1. Se2S (space group C2), -3% biaxial strain in the (001) plane: r2SCAN+rVV10 calculated smallest direct gap 1.375 eV
2. GaAlN2 (space group No. 156), ε_biax = +1.5% in the (11-20) plane: GW (G0W0@PBE) calculated smallest direct gap 3.748 eV
3. BiVO4 (space group No. 125), [100] axis strained uniaxially by +2.4%: DFT (PBEsol) calculated smallest direct gap 1.416 eV
4. Cs4Au6S5 (space group No. 157), [0001] axis strained uniaxially by +0.5%: DFT (PBEsol) calculated smallest direct gap 2.234 eV
5. Cd4HgSe5 (space group No. 119), under biaxial strain of +3% in the (100) plane, other dimensions fixed: HSE06 hybrid DFT calculated smallest direct gap 0.910 eV
6. CdMg3O4 (space group No. 115): HSE06@PBE calculated smallest direct gap 3.088 eV
7. SnGe3O8 (space group No. 47): HSE06@PBE calculated smallest direct gap 2.456 eV
8. Y2Sc2GaN5 (space group No. 139): DFT (PBE) calculated smallest direct gap 0.301 eV
9. Zn2CdO3 (space group No. 36), ε_biax = +1% in the (001) plane: HSE06@PBE calculated smallest direct gap 1.833 eV
10. KTaO2S (space group No. 99): DFT (PBEsol) calculated smallest direct gap 2.228 eV
11. Ba2AgSb (space group Fm-3m): PBE+D3 (remark: doubtful) calculated smallest direct gap 0.605 eV
12. Mo2S2SeTe (space group No. 156), ε_biax = +1.5% in the (0001) plane: HSE06@PBE calculated smallest direct gap 1.674 eV
13. W4SSe7 (space group P3m1), -2% uniaxial strain along [11-20]: DFT-LDA calculated smallest direct gap 1.292 eV
14. alpha-VSO5 (space group P4/n), spins alternating (100) planes: B3LYP calculated smallest direct gap 4.009 eV, largest spin moment on one atom 1.028 μB
15. TiSiO4 (space group No. 51): PW91 calculated smallest direct gap 3.349 eV
16. NaYSi2O6 (space group No. 123), P = 4 GPa: DFT (PBEsol) calculated smallest direct gap 5.275 eV